Computed values

[HSE06 hybrid DFT] monoclinic Ag₂CdSiSSe₃ in Cm, No. 8: lattice constant a = 8.105 Å, lattice constant b = 8.212 Å, lattice constant c = 7.223 Å, density = 5.188 g/cm³, mean distance to the nearest neighbour = 2.356 Å, β of the conventional cell = 123.7 °
[rev-vdW-DF2] 2H-molybdenum ditelluride in P6₃/mmc, No. 194, uniaxial strain ε = +1.5% along [11̄00]: lattice constant a = 3.586 Å, lattice constant c = 14.06 Å, density = 7.518 g/cm³, mean distance to the nearest neighbour = 2.739 Å, shortest distance from Te to its first shell of neighbours = 2.739 Å, longest distance from Te to its first shell of neighbours = 2.750 Å [observed: unstrained MoTe2 (2H, P63/mmc): a = 3.519, c = 13.964 Å (slightly Te-deficient, MoTe2-x with x 0.01-0.1); unstrained MoTe2 (P63/mmc): density 7780 kg/m³, or 7.78 g/cm³]
[r2SCAN meta-GGA] trigonal In₄Ga₂P₃As₃ in P3m1, No. 156: lattice constant a = 4.142 Å, lattice constant c = 20.35 Å, density = 5.032 g/cm³, mean distance to the nearest neighbour = 2.488 Å
[HSE06 hybrid DFT] orthorhombic Cu₂ZnSiS₂Te₂ in Fmm2, No. 42: lattice constant a = 7.859 Å, lattice constant b = 8.108 Å, lattice constant c = 11.25 Å, density = 5.002 g/cm³, mean distance to the nearest neighbour = 2.335 Å, mean distance from S to its 4 nearest neighbours = 2.333 Å